## monoclinic strontium zinc fluoride (SrZn2F6) [C2/m], neutral missing Zn atom, calculated in a cell of 36 atoms
r²SCAN results
mean radial displacement of the defect's first coordination shell (positive outward): 0.267 Å
largest displacement magnitude among host-lattice atoms: 0.931 Å

## rhombohedral BaSrZnAl intermetallic [R3m], neutral Ba on the Sr site, calculated in a cell of 28 atoms
r²SCAN results
mean radial displacement of the defect's first coordination shell (positive outward): 0.010 Å
largest displacement magnitude among host-lattice atoms: 0.041 Å

## IrNi8 [I4/mmm], neutral Ir-on-Ni antisite (next to 1 Ir and 11 Ni), 27-atom cell
r²SCAN results
mean radial displacement of the defect's first coordination shell (positive outward): 0.022 Å
largest displacement magnitude among host-lattice atoms: 0.032 Å

## monoclinic magnesium cadmium mercury telluride (MgCd5Hg2Te8) [Pm], neutral missing Te atom (site 1 of 8), calculated in a cell of 32 atoms
r²SCAN results
mean radial displacement of the defect's first coordination shell (positive outward): 0.218 Å
largest displacement magnitude among host-lattice atoms: 0.493 Å

## tetragonal barium silver tin germanide (Ba2Ag4SnGe3) [P-4m2], neutral missing Ba atom, calculated in a cell of 30 atoms
r²SCAN results
mean radial displacement of the defect's first coordination shell (positive outward): -0.039 Å
largest displacement magnitude among host-lattice atoms: 0.118 Å

## tetragonal tantalum iron phosphide (Ta4FeP) [P4/mcc], neutral missing Fe atom, calculated in a cell of 24 atoms
r²SCAN results
mean radial displacement of the defect's first coordination shell (positive outward): -0.024 Å
largest displacement magnitude among host-lattice atoms: 0.070 Å

## monoclinic PdCuP2O7 [C2], neutral missing O atom (site 4 of 4), calculated in a cell of 33 atoms
GGA-PBEsol results
remark: not the ground state
mean radial displacement of the defect's first coordination shell (positive outward): -0.235 Å
largest displacement magnitude among host-lattice atoms: 0.713 Å

## orthorhombic cadmium mercury zinc selenide (CdHg2Zn3Se6) [Pmm2], neutral missing Se atom (site 4 of 6), calculated in a cell of 24 atoms
r²SCAN results
mean radial displacement of the defect's first coordination shell (positive outward): -0.283 Å
largest displacement magnitude among host-lattice atoms: 0.760 Å

## HfMn2Pt9 [P4/mmm], neutral Pt vacancy (site 4 of 4), 24-atom cell
r²SCAN results
mean radial displacement of the defect's first coordination shell (positive outward): -0.029 Å
largest displacement magnitude among host-lattice atoms: 0.065 Å

## PtPd3In4 [R-3m], neutral In vacancy (next to 5 Pd and 3 Pt), 32-atom cell
r²SCAN results
mean radial displacement of the defect's first coordination shell (positive outward): 0.090 Å
largest displacement magnitude among host-lattice atoms: 0.169 Å

## trigonal hafnium tin platinum sulfide (HfSnPtS6) [P3m1], neutral Hf on the Sn site, calculated in a cell of 36 atoms
r2SCAN+D3(BJ) results
mean radial displacement of the defect's first coordination shell (positive outward): -0.004 Å
largest displacement magnitude among host-lattice atoms: 0.016 Å

## FePd9Sn2 [P4/mmm], neutral Pd vacancy (site 3 of 4), 24-atom cell
GGA-PBEsol results
mean radial displacement of the defect's first coordination shell (positive outward): -0.029 Å
largest displacement magnitude among host-lattice atoms: 0.055 Å

## orthorhombic barium copper oxide (Ba2Cu3O5) [Cmmm], neutral missing O atom (site 3 of 3), calculated in a cell of 50 atoms
r²SCAN results
mean radial displacement of the defect's first coordination shell (positive outward): 0.061 Å
largest displacement magnitude among host-lattice atoms: 0.187 Å

## orthorhombic CaAg2TeSe4 [Imma], neutral Te on the Ca site, calculated in a cell of 32 atoms
r²SCAN results
mean radial displacement of the defect's first coordination shell (positive outward): -0.074 Å
largest displacement magnitude among host-lattice atoms: 0.177 Å

## tetragonal WPt14Pd intermetallic [P4/mmm], neutral missing Pt atom (site 5 of 5), calculated in a cell of 32 atoms
r²SCAN results
mean radial displacement of the defect's first coordination shell (positive outward): -0.068 Å
largest displacement magnitude among host-lattice atoms: 0.116 Å

## Cs2Rb2OBr2 [I4/mmm], neutral Br vacancy, 35-atom cell
r²SCAN results
mean radial displacement of the defect's first coordination shell (positive outward): 0.058 Å
largest displacement magnitude among host-lattice atoms: 0.117 Å

## orthorhombic WMo3S4Te4 [Pmm2], neutral Mo on the Te site (next to 3 Mo), calculated in a cell of 24 atoms
r2SCAN+rVV10 results
mean radial displacement of the defect's first coordination shell (positive outward): -0.033 Å
largest displacement magnitude among host-lattice atoms: 0.104 Å

## Sr2TiPbO6 [P21/c], neutral Pb vacancy, 40-atom cell
r²SCAN results
mean radial displacement of the defect's first coordination shell (positive outward): 0.038 Å
largest displacement magnitude among host-lattice atoms: 0.626 Å

## monoclinic Mn2SCl2 [C2/m], neutral Cl on the S site, calculated in a cell of 30 atoms
r2SCAN+rVV10 results
mean radial displacement of the defect's first coordination shell (positive outward): 0.161 Å
largest displacement magnitude among host-lattice atoms: 0.176 Å

## trigonal titanium selenide (Ti2Se3) [P-31c], neutral missing Ti atom (site 1 of 3), calculated in a cell of 40 atoms
r²SCAN results
mean radial displacement of the defect's first coordination shell (positive outward): 0.006 Å
largest displacement magnitude among host-lattice atoms: 0.119 Å

## triclinic barium rhodium fluoride (BaRh2F12) [P-1], neutral missing Rh atom, calculated in a cell of 30 atoms
r2SCAN+D3(BJ) results
mean radial displacement of the defect's first coordination shell (positive outward): -0.239 Å
largest displacement magnitude among host-lattice atoms: 2.260 Å

## monoclinic Mo2Re2S7Se [Pm], neutral missing S atom (site 1 of 7), calculated in a cell of 24 atoms
r2SCAN+D3(BJ) results
mean radial displacement of the defect's first coordination shell (positive outward): -0.043 Å
largest displacement magnitude among host-lattice atoms: 0.160 Å

## Ca2IrSn8 [P4/mmm], neutral Ca-on-Sn antisite (site 3 of 3), 33-atom cell
r²SCAN results
mean radial displacement of the defect's first coordination shell (positive outward): 0.063 Å
largest displacement magnitude among host-lattice atoms: 0.207 Å

## hexagonal barium palladium antimonide (BaPd6Sb4) [P-6m2], neutral Sb on the Pd site (6-fold site), calculated in a cell of 33 atoms
r²SCAN results
remark: doubtful: the result may have an error that comes from the set-up or the analysis
mean radial displacement of the defect's first coordination shell (positive outward): 0.278 Å

## monoclinic cadmium mercury telluride (CdHg5Te6) [Pm], neutral Cd on the Hg site (site 2 of 5), calculated in a cell of 24 atoms
r²SCAN results
mean radial displacement of the defect's first coordination shell (positive outward): -0.004 Å
largest displacement magnitude among host-lattice atoms: 0.005 Å

## Ni3In2Bi [P-6m2], neutral Ni-on-Bi antisite, 36-atom cell
r²SCAN results
mean radial displacement of the defect's first coordination shell (positive outward): -0.036 Å
largest displacement magnitude among host-lattice atoms: 0.314 Å

## Lu2O2S [P-3m1], neutral S vacancy, 30-atom cell
HSE results
mean radial displacement of the defect's first coordination shell (positive outward): -0.023 Å
largest displacement magnitude among host-lattice atoms: 0.028 Å

## orthorhombic PtAgCuAl3 intermetallic [Pmm2], neutral missing Al atom (site 1 of 3), calculated in a cell of 24 atoms
r²SCAN results
mean radial displacement of the defect's first coordination shell (positive outward): -0.019 Å
largest displacement magnitude among host-lattice atoms: 0.051 Å

## tetragonal yttrium cobalt germanide (YCoGe) [P4/nmm], neutral Co on the Y site, calculated in a cell of 24 atoms
r²SCAN results
mean radial displacement of the defect's first coordination shell (positive outward): 0.000 Å
largest displacement magnitude among host-lattice atoms: 0.093 Å

## hexagonal Mg14YMn intermetallic [P-6m2], neutral Mn on the Mg site (next to 12 Mg), calculated in a cell of 32 atoms
GGA-PBEsol results
mean radial displacement of the defect's first coordination shell (positive outward): -0.055 Å
largest displacement magnitude among host-lattice atoms: 0.130 Å

## In4Ga2Se5S [P3m1], neutral In vacancy (site 2 of 4), 36-atom cell
r2SCAN+D3(BJ) results
mean radial displacement of the defect's first coordination shell (positive outward): -0.428 Å
largest displacement magnitude among host-lattice atoms: 1.758 Å

## SnSi6 [C2/m], neutral Si vacancy (site 4 of 6), 42-atom cell
GGA-PBEsol results
mean radial displacement of the defect's first coordination shell (positive outward): -0.451 Å
largest displacement magnitude among host-lattice atoms: 1.140 Å